DFT results

LaCeNi2P2 [P-3m1] / DFT-r2SCAN / formation energy: -1.28 eV per atom